DFT results

r²SCAN+rVV10 with HSE06 band edges predicts that a B interstitial defect in ordered GeSe0.25S0.75 (P-1, triclinic) (atomically ordered alloy) (remark: a lower state may be missing) has a (2-/3-) CTL above the VBM of 1.12 eV and a (2-/3-) CTL below the CBM of 0.49 eV. harmonic transition-state theory on optB88-vdW//rev-vdW-DF2 predicts that the dissociation of adsorbed Zn(C2H5)2F into adsorbed Zn(C2H5)2 and F on W(110) (remark: the same calculation in rev-vdW-DF2 missed its lab check on barriers; an adsorbate has partly split; further bonds break past the saddle) has a log10 of the rate constant of the forward reaction in s⁻¹ at 200 °C of 12.7, a log10 of the rate constant of the forward reaction in s⁻¹ at 300 °C of 12.8 and a log10 of the rate constant of the forward reaction in s⁻¹ at 400 °C of 12.8. rev-vdW-DF2 gives the reaction Ir(EtCp)(chd)* + O* → Ir(cyclo[CH2CHCHCHCHCH])(EtCp)* + OH* on Ir(211) precovered with 7.7 O per nm² (1.82 nm² cell, chd: 1,3-cyclohexadiene) a C-H separation at the saddle point for the dissociating bond of 1.23 Å, a r(H···O) of the newly forming bond in the transition structure of 1.38 Å, a ν_imag of the transition state (magnitude, slab frozen) of 771 cm^-1, a Bader charge on the adsorbate in the transition state (net) of -0.17 e and a ΔE_ZPE‡ for the forward reaction of -0.05 eV. optB88-vdW//rev-vdW-DF2 predicts that the reaction CH3OH* → CH2OH* + H* on Sc/Si-terminated ScSi(010) (axes c < a < b) (remark: not checked against measurements) has a reaction energy for separately adsorbed reactants and products of -0.11 eV. r²SCAN+rVV10 predicts that a Hf atom (in Cl2Hf; bonded to 2 Cl, and to 3 O of the surface) of the adsorbed product of the step O-H* + O-HfCl3* → (O)2HfCl2* + HCl (earlier: HfCl4 binds at O-H and loses Cl as HCl) on hydroxylated α-Al2O3(0001), with 15.3 bridging OH per nm² (coverage 0.73 per nm²) (remark: the product may have lower forms) has a smallest bond length d(Hf–Cl) of 2.45 Å, a largest bonded Hf–Cl distance of 2.48 Å, a shortest Hf–O bond length to the surface of 1.90 Å, a largest Hf(adsorbate)–O(surface) bond distance of 2.18 Å and a perpendicular height above the outermost heavy atom of the adsorbate-free substrate of 1.1 Å. HSE06 predicts that interstitial H in the SiO2/Si(111) interface region (9.0 Å deep in the Si from interface 2, bonds to 2 Si at charge +1 vs. 1 Si at charge -1) (remark: one site in one model) has a nearest-neighbor distance of the H atom, to Si, charge state +1 of 1.592 Å and an IAO charge on the hydrogen atom (q = +1) of -0.14 e. harmonic transition-state theory on RPBE//rev-vdW-DF2 predicts that the reaction Si3H8* → SiH3SiHSiH3* + H* on Si-terminated NbSi2(10-12) precovered with 16.3 F per nm² (1.53 nm² cell) (remark: the layer has a lower arrangement that the search missed; the surface itself rearranges; counts from the reactant's rearranged layer; may include a further rebuilding of the surface) has a base-10 logarithm of the reaction probability per incident gas molecule at 300 °C, if not blocked by the layer of -20.9. PBEsol predicts that Al diffusion along the coincidence interface of Cu(111) with bcc Ta(110) (matched at 14:10 surface cells, rotated by 10.2°, Ta strained by 3.1% and -2.7%) (remark: the same calculation in r2SCAN missed its lab check; an idealized interface; may depend on the cell's width) has an Al_Cu–V_Cu pair migration barrier along [-101] of 1.08 eV and an Al_Cu–V_Cu pair migration barrier along [1-21] of 1.08 eV. r²SCAN predicts that an O vacancy near the interface of GeO2 on Ge(001) (0.6 Å into the amorphous GeO2 from interface 1, total charge 0, reaction: among the atoms of Ge-Ge + HCl, a step that breaks Ge-Ge and O-H and forms Ge-Cl, Ge-O, Ge-H and Ge-O) (remark: one path at one site in one model; a more direct path may be much lower; may include a change elsewhere in the stack; not checked against measurements) has a transition-state energy relative to the isolated neutral site and gas-phase HCl of 1.17 eV. TASK on r²SCAN geometries gives ZnO (P63mc) with Ca on 1.39% of the Zn sites (5.9×10²⁰ cm⁻³) (periodic array of neutral dopants, at the undoped r2SCAN lattice, no spin-orbit coupling) (remark: not checked against measurements) a shift of the valence band maximum on doping, referenced to the host atomic cores of -0.001 eV, a remaining spectral weight at the top of the valence band of 98 %, a Ca contribution to the valence band maximum of 0.1 %, a conduction-band shift ΔE_c relative to the undoped crystal, aligned at the host cores of 0.048 eV, a conduction-band-edge spectral weight after doping of 98 % and a CBM weight on Ca of 0.2 %. HSE06 gives a Br dopant on a P site in ordered Ga0.75Al0.25P (P-43m, cubic) (atomically ordered alloy, each species in equilibrium with its pure elemental phase) (remark: not checked against measurements) a formation energy ΔE_f with the Fermi level at the center of the bandgap of 1.57 eV, a preferred defect charge q with the electron chemical potential at mid-gap of 2 e, an E_f(q = +2, E_F = E_VBM) of -0.71 eV, an E_f(q = +1, E_F = E_VBM) of 0.97 eV and an E_f(q = 0, E_F = E_VBM) of 2.89 eV. rev-vdW-DF2 gives the reaction Ni(dmap)2* → Ni(dmap)* + dmap* on Ni/Si-terminated NiSi(111) precovered with 2.6 N(CH3)2 per nm² (1.54 nm² cell, dmap: 1-dimethylamino-2-propoxide) (remark: this method missed its lab check on clean surfaces' barriers; the layer rearranges into a higher form than its reference, and a lower one may exist) a forward activation barrier from the adsorbed reactant of 0.20 eV. HSE06 ΔSCF gives an O atom (bonded to 4 Al at 1.75 to 2.23 Å; 2.5 Å from the defect's centre; 3.3 Å into the amorphous Al2O3 from the interface) at interstitial O (charge -2; 1.8 Å into the amorphous Al2O3 from the interface) in a stack of Al2O3 on InGaZnO4 (both amorphous) (remark: atoms' shifts narrowly missed their lab check; one small model of the interface; includes a wider rearrangement of the stack; atoms move off their sites) an O 1s BE shift (reference: mean peak position inside the amorphous Al2O3, defect absent) of -0.54 eV. rev-vdW-DF2//r²SCAN+rVV10 gives the reaction 1/2 N2(g) → N(surface) on bare Mo(211) following nitrogen adsorption, 8.3 × 10¹⁴ cm⁻² N added (0.97 nm² supercell) (remark: r2SCAN+rVV10 missed its lab check; a rebuilt layer, which a real surface needn't reach; r2SCAN+rVV10's magnetism here may be an artefact) an average reaction energy from zero to this coverage of -1.59 eV and an average ΔE of reaction over the coverage range from 6.2 per nm² to the present coverage of -1.60 eV. DD-RSH-CAM predicts that interstitial Cu in rutile GeO2 (P42/mnm) (remark: a lower state may be missing; a further charge may be stable; this method missed its lab check) has a maximum stable charge state of 3 e and a minimum stable charge state of 0.00 e. RPBE//rev-vdW-DF2 predicts that the reaction RuCp2* → Ru(Cp)* + (Cp)* on Ru(10-15) precovered with 8.9 CO per nm² (supercell area of 1.69 nm²) (remark: an adsorbate's ring lies on the surface, and has nearly left its metal; the saddle has no imaginary mode on a rigid slab; the reactant is unbound in this method, so this means little) has a forward activation barrier from the adsorbed reactant of 1.07 eV.